Simulation summary

cubic Ir2ThY (Fm-3m, cubic) was studied in DFT-r2SCAN, where its ΔHf equals -0.83 eV per atom.

Within r2SCAN+rVV10, orthorhombic InSbSe3 (Cmc21, orthorhombic) is found to have a ΔHf of -0.47 eV per atom.

orthorhombic Ti3CSb (Cmcm, orthorhombic) was studied in DFT-r2SCAN, where its ΔHf equals -0.78 eV per atom.

trigonal ZrHf5N6 (P3m1, trigonal) was studied in DFT-r2SCAN, where its ΔHf equals -1.89 eV per atom.

Within DFT-r2SCAN, V6IrGe (Pm-3) is found to have a ΔHf of -0.45 eV per atom.

CaFe2O4-type In2SrO4 was studied in DFT-HSE06, where its ΔHf equals -2.01 eV per atom.

Ta5Ru6Rh (Immm) was studied in DFT-PBEsol, where its ΔHf equals -0.34 eV per atom.

orthorhombic BiSnLa (Cmcm, orthorhombic) was studied in DFT-PBEsol, where its ΔHf equals -0.78 eV per atom.

orthorhombic Zr3HfSi2 (Fmm2, orthorhombic) was studied in r2SCAN+rVV10, where its ΔHf equals -0.83 eV per atom.

cubic HfSb (P213, cubic) was studied in DFT-r2SCAN, where its ΔHf equals -0.61 eV per atom.

orthorhombic NdRb5O4 (Pbca, orthorhombic) was studied in DFT-r2SCAN, where its ΔHf equals -1.75 eV per atom.

Within r2SCAN+rVV10, monoclinic Sn2P2Se6 (P21/c, monoclinic) is found to have a ΔHf of -0.29 eV per atom.

Mg8Ga15AlSi8As32 (I-4) was studied in r2SCANh, where its ΔHf equals -0.45 eV per atom.

cubic RhOsSc2 (Fm-3m, cubic) was studied in DFT-PBEsol, where its ΔHf equals -0.67 eV per atom.

wurtzite BeO was studied in r2SCAN+rVV10, where its ΔHf equals -3.02 eV per atom. Experimentally, it has a formation enthalpy of -3.1 eV/atom (298 K).

Within DFT-r2SCAN, trigonal CuTi4O2 (P-3m1, trigonal) is found to have a ΔHf of -1.58 eV per atom.

tetragonal PdGe7Te16 (I-4, tetragonal) was studied in r2SCAN+rVV10, where its ΔHf equals 0.00 eV per atom.

orthorhombic Re2O13S2 (Pba2, orthorhombic) was studied in r2SCAN+rVV10, where its ΔHf equals -1.47 eV per atom.

TlZr2N MAX phase was studied in DFT-r2SCAN, where its ΔHf equals -1.12 eV per atom.

triclinic Nb6Sr14O29 (P1, triclinic) was studied in DFT-HSE06, where its ΔHf equals -2.97 eV per atom.

monoclinic SnRhS (P21/c, monoclinic) was studied in DFT-r2SCAN, where its ΔHf equals -0.61 eV per atom.

Within revTPSS, orthorhombic Ga2RhLa5 (Pbam, orthorhombic) is found to have a ΔHf of -0.47 eV per atom.

Within DFT-r2SCAN, tetragonal La5GeSe4 (I4/m, tetragonal) is found to have a ΔHf of -2.07 eV per atom.

Within DFT-r2SCAN, tetragonal Ti3ZrAs2 (I4mm, tetragonal) is found to have a ΔHf of -1.00 eV per atom.

triclinic ReIn24As7Se24 (P1, triclinic) was studied in r2SCAN+rVV10, where its ΔHf equals -0.50 eV per atom.

hexagonal Ni3Pu2Si (P63/mmc, hexagonal) was studied in DFT-r2SCAN, where its ΔHf equals -0.51 eV per atom.

trigonal In2MgPr3 (P-3m1, trigonal) was studied in DFT-r2SCAN, where its ΔHf equals -0.49 eV per atom.

monoclinic RuAg24P23S24 (Cm, monoclinic) was studied in DFT-r2SCAN, where its ΔHf equals -0.14 eV per atom.

Within DFT-r2SCAN, tetragonal Sn7Be16RhGe8As32 (P-4, tetragonal) is found to have a ΔHf of -0.22 eV per atom.

rhombohedral ReIn6O12 (R-3, rhombohedral) was studied in DFT-HSE06, where its ΔHf equals -1.57 eV per atom.

Within r2SCAN+rVV10, cubic Cu3Y3Sb4 (I-43d, cubic) is found to have a ΔHf of -0.85 eV per atom.

Within DFT-r2SCAN, CdGa4As4S (R3m) is found to have a ΔHf of -0.52 eV per atom.